{"formula": "TiN", "sg": "Fm-3m", "case": "(9 -1 1) surface, unreconstructed, vicinal to (100), lowest-energy edge termination in PBEsol at midway chemical potentials, whose least coordinated atom is N with 3 neighbours, with 0.5 more N atoms per period than the crystal and its terraces would have", "xc": "r2SCAN+rVV10 on rescaled PBEsol geometries", "remark": "not checked against measurements", "γ_surf (chemical potentials midway between the pure elements' limits) [J m⁻²]": 2.10}
{"formula": "free-standing cubic (P4̄3m) ZrO₂(111) slab with 5 cation layers", "case": "at -3% biaxial strain, bare, held to its symmetry", "xc": "LDA on r2SCAN+rVV10 geometries", "remark": "not checked against measurements; keeps its phase only while its symmetry is held", "γ_surf (mean of both faces, relative to the equally strained crystal) [J m⁻²]": 1.13, "energy relative to the unstrained bulk monoclinic (P21/c) phase [meV per cation]": 383.7, "electron potential energy in vacuum outside the positive polar surface minus that outside the negative one [eV]": -0.47}
{"formula": "a free-standing (-201) film of 6 cation layers cut from β (C2/m) Ga2O3", "case": "indexed on a 12.2 × 3.0 × 5.8 Å cell, 2×1 cell, with 2 HF taken up on each face per 45 Å² cell", "xc": "r2SCAN+rVV10", "remark": "not checked against measurements", "γ_surf (mean of both faces, relative to the crystal and free HF at 0 K) [J m⁻²]": -0.06, "energy relative to the bulk β (C2/m) phase and free HF at 0 K [meV per cation]": -14.6, "ΔE per adsorbed HF with respect to the clean film (negative when adsorption is favored) [eV]": -1.894}
{"formula": "MoSi2", "sg": "I4/mmm", "case": "(001) surface, outer planes as cut: Mo/Si/Si/Mo at depths of 0.0/1.3/2.6/3.9 Å, axes: 3.2 × 3.2 × 7.9 Å", "xc": "RPBE//rev-vdW-DF2", "remark": "not checked against measurements", "γ_surf (at mid-range chemical potentials) [J m⁻²]": 3.80}
{"formula": "4-cation-layer free-standing (100) slab of NaCl-type GaN (Fm-3m)", "case": "clean surface", "xc": "one-shot HSE06 on r2SCAN+rVV10 orbitals and geometries", "remark": "not checked against measurements", "γ_surf (mean of both faces) [J m⁻²]": 1.02, "energy referenced to the bulk hexagonal wurtzite (P63mc) crystal [meV per cation]": 1255.9, "energy of the crystal that it was cut from relative to the bulk wurtzite (P63mc) phase [meV per cation]": 971.7}
{"formula": "freestanding (011)-oriented Hf₀.₅Zr₀.₅O₂ thin film 8 cation layers thick, cut from the ferroelectric orthorhombic Pca2_1 phase", "case": "polar axis c, Hf and Zr in alternate planes, with 1 × (O replaced by N on the positive face and H⁺ added on the negative face) per 37 Å² cell", "xc": "PBEsol on r2SCAN+rVV10 geometries", "remark": "not checked against measurements", "γ_surf (mean of both faces, relative to the crystal and free NH3 and H2O at 0 K) [J m⁻²]": 1.73, "E_form referenced to monoclinic P21/c bulk and free molecular NH₃ and H₂O at 0 K [meV per cation]": 561.3, "polymorph energy of the bulk from which the slab was cut, measured from the monoclinic (P21/c) bulk [meV per cation]": 55.2}
{"formula": "isolated slab with 5 metal-atom layers built from bulk P42/nmc HfO₂ in the (110) orientation", "case": "indices based on a 3.6 × 3.6 × 5.2 Å unit cell, bare surfaces, symmetry preserved", "xc": "HSE06 on r2SCAN+rVV10 geometries", "remark": "not checked against measurements; keeps its phase only while its symmetry is held", "γ_surf (mean of both faces) [J m⁻²]": 1.95, "ΔE_tot w.r.t. the bulk P21/c phase [meV per cation]": 787.6, "vacuum-level difference ΔE_vac between the two sides (absolute value) [eV]": 0.00}
{"formula": "substrate-free film of 7 cation layers cut parallel to (112̄0) from a wurtzite-type AlN crystal (P63mc)", "case": "clean surface", "xc": "r2SCAN+rVV10", "remark": "not checked against measurements", "γ_surf (mean of both faces) [J m⁻²]": 2.74, "energy referenced to the bulk hexagonal wurtzite (P63mc) crystal [meV per cation]": 652.7, "vacuum-level difference ΔE_vac between the two sides (absolute value) [eV]": 0.00}
{"formula": "PdAl", "sg": "P213", "case": "(110) surface, outer planes as cut: Pd/Pd/AlPd/Al at depths of 0.0/0.3/1.0/1.7 Å", "xc": "RPBE//rev-vdW-DF2", "remark": "not checked against measurements", "γ_surf (at mid-range chemical potentials) [J m⁻²]": 1.62}
{"formula": "Al₂Cu", "sg": "I4/mcm", "case": "(001)-oriented surface, outer planes as cut: Al4/Cu2/Al4/Cu2 at depths of 0.0/1.2/2.4/3.7 Å, axes: 6.0 × 6.0 × 4.9 Å", "xc": "RPBE//rev-vdW-DF2", "remark": "not checked against measurements", "γ_surf (at mid-range chemical potentials) [J m⁻²]": 0.86}
{"formula": "Al₂Pt", "sg": "Fm3̄m", "case": "(310)-oriented surface", "xc": "optB88-vdW//rev-vdW-DF2", "remark": "not checked against measurements", "γ_surf [J m⁻²]": 1.73}
{"formula": "Al", "sg": "Fm3̄m", "case": "(112)-oriented surface, unreconstructed (111) vicinal", "lab value": "Al (Fm-3m): mean surface energy 0.98 J/m² (crystal-vapor)", "xc": "r2SCAN+rVV10 on rescaled PBEsol geometries", "remark": "not checked against measurements", "γ_surf [J m⁻²]": 1.27}
{"formula": "Ru", "sg": "P63/mmc", "case": "(30-34) surface, unreconstructed, terrace ending in a close pair of planes, vicinal to (10-11), lowest-energy edge termination in PBEsol, whose least coordinated atom is Ru with 7 neighbours", "xc": "PBEsol", "remark": "not checked against measurements", "γ_surf [J m⁻²]": 3.48}
{"formula": "a free-standing (100) film of 8 cation layers cut from rutile (P42/mnm) TiO2", "case": "bare", "xc": "PBEsol on r2SCAN+rVV10 geometries", "remark": "not checked against measurements", "γ_surf (mean of both faces) [J m⁻²]": 0.82, "vacuum-level difference ΔE_vac between the two sides (absolute value) [eV]": 0.01}
{"formula": "8-cation-layer free-standing (100) slab of NaCl-type MgO (Fm-3m)", "case": "2×2 cell, with 1 × (3 O replaced by 2 N) on each face per 35 Å² cell", "xc": "r2SCAN on r2SCAN+rVV10 geometries", "remark": "not checked against measurements", "γ_surf (mean of both faces, relative to the crystal and free NH3 and H2O at 0 K) [J m⁻²]": 5.28, "energy relative to the bulk rock salt (Fm-3m) phase and free NH3 and H2O at 0 K [meV per cation]": 722.2, "ΔE_rxn for the bare film reacting with NH₃ to release H₂O, per 3 O exchanged for 2 N (negative = exothermic) [eV]": 9.154, "vacuum-level difference ΔE_vac between the two sides (absolute value) [eV]": 0.01}
{"formula": "Co", "sg": "P6₃/mmc", "case": "(011̄6)-oriented surface, unreconstructed (0001) vicinal", "lab value": "Co (Fm-3m): mean surface energy 2.282 J/m² (high temperature, near melting point)", "xc": "LDA on rescaled PBEsol geometries", "remark": "not checked against measurements", "γ_surf [J m⁻²]": 3.14}
{"formula": "Al₅W", "sg": "P6₃22", "case": "(0001)-oriented surface, outer planes as cut: Al2W/Al3/Al2W/Al3 at depths of 0.0/2.2/4.4/6.6 Å", "xc": "optB88-vdW//rev-vdW-DF2", "remark": "not checked against measurements", "γ_surf (at mid-range chemical potentials) [J m⁻²]": 2.00}
{"formula": "freestanding (111)-oriented cubic fluorite CeO₂ (Fm-3m) film 5 cation layers thick", "case": "H₂O adsorbed on both faces, 5 per 51 Å² on each", "xc": "r2SCAN on r2SCAN+rVV10 geometries", "remark": "the same calculation in r2SCAN+rVV10 missed its lab check", "γ_surf (mean of both faces, relative to the crystal and free H2O at 0 K) [J m⁻²]": -0.31, "ΔE per adsorbed H₂O with respect to the clean film (negative when adsorption is favored) [eV]": -0.733}
{"formula": "HfSi", "sg": "Pnma", "case": "(210) surface, outer planes as cut: Hf2/Hf2/Si2/Si2 at depths of 0.0/0.5/0.7/2.4 Å, axes: 6.9 × 3.8 × 5.2 Å", "xc": "RPBE//rev-vdW-DF2", "remark": "not checked against measurements", "γ_surf (at mid-range chemical potentials) [J m⁻²]": 2.62}
{"formula": "Rh₂Si", "sg": "Pnma", "case": "(102)-oriented surface, outer planes as cut: Rh/Si/Si2/Si at depths of 0.0/0.2/0.4/0.6 Å, axes: 5.5 × 3.9 × 7.4 Å", "xc": "rev-vdW-DF2", "remark": "not checked against measurements", "γ_surf (at mid-range chemical potentials) [J m⁻²]": 2.22, "γ_surf (Si-poor limit) [J m⁻²]": 2.44, "γ_surf (Si-rich limit) [J m⁻²]": 2.00}
{"formula": "RuAl", "sg": "Pm-3m", "case": "(5 5 -1) surface, unreconstructed, vicinal to (110), lowest-energy edge termination in PBEsol at midway chemical potentials, whose least coordinated atom is Al with 7 neighbours, with 0.5 more Al atoms per period than the crystal and its terraces would have", "xc": "r2SCAN+rVV10 on rescaled PBEsol geometries", "remark": "not checked against measurements", "γ_surf (chemical potentials midway between the pure elements' limits) [J m⁻²]": 2.74}
{"formula": "free-standing GeO₂(100) thin film (rutile, P42/mnm, 4 cation layers)", "case": "clean surface", "xc": "HSE06 on r2SCAN+rVV10 geometries", "remark": "not checked against measurements", "γ_surf (mean of both faces) [J m⁻²]": 1.04, "relative energy E_rel (bulk P42/mnm rutile = 0) [meV per cation]": 409.3, "vacuum-level difference ΔE_vac between the two sides (absolute value) [eV]": 0.00}